Calculated properties

## GaAl₂N₃ (space group P3m1, No. 156), applied [112̄0]–[11̄00] shear of +1.5%
PBE results
mean electron mass: 0.24 m_e

## InGa₂N₃ (space group Imm2, No. 44), at p = 1 GPa
PBEsol results
mean electron mass: 0.09 m_e

## SnSi₁₁ (space group Cm, No. 8), under uniaxial strain of -2.25% in the [001] direction, other dimensions fixed
PBE results
remark: doubtful
mean electron mass: 0.30 m_e

## GeSi₂N₄ (space group Pm, No. 6), (010)-plane biaxial strain: -2.25%
PBE results
mean electron mass: 0.45 m_e

## LaLuO₃ (space group P3m1, No. 156), using the LaScO₃ cell parameters
PW91 results
remark: doubtful
mean electron mass: 1.27 m_e

## ScAl3O6 (space group R-3)
r2SCAN+D3(BJ) results
remark: doubtful
mean electron mass: 2.77 m_e

## Bi₄S₃Te₃ (space group P2/m, No. 10)
r2SCAN+D3(BJ) results
mean electron mass: 0.29 m_e

## Zn4S3Se (space group Pm)
GLLB-SC results
mean electron mass: 0.19 m_e

## zinc-blende GaP (space group F-43m)
PBE+D3 results
remark: doubtful
mean electron mass: 0.31 m_e
measured: electron mass 0.35 m_e (zincblende, X minimum)

## Cd₃ZnTe₄ (space group Cm, No. 8), (001)-plane biaxial strain: -3%
GLLB-SC results
mean electron mass: 0.09 m_e

## SnSi3 (space group P3)
mBJ results
remark: doubtful
mean electron mass: 0.31 m_e

## Be₂TiGeO₆ (space group R3, No. 146)
PBEsol+U results
remark: doubtful
mean electron mass: 3.81 m_e

## CdHgBeTe3 (space group P3m1)
PBE+D3(BJ) results
mean electron mass: 0.06 m_e

## SnGeS₃Se (space group P1, No. 1), (001)-plane biaxial strain: +3%
PBEsol results
mean electron mass: 0.31 m_e

## TaVO₅ (space group P2₁/m, No. 11), -0.5% strain applied along the [100] axis
PBE results
remark: doubtful
mean electron mass: 4.79 m_e

## InGa₂Al₃N₆ (space group Cm, No. 8), -1.5% strain applied along the [100] axis
PBEsol results
mean electron mass: 0.24 m_e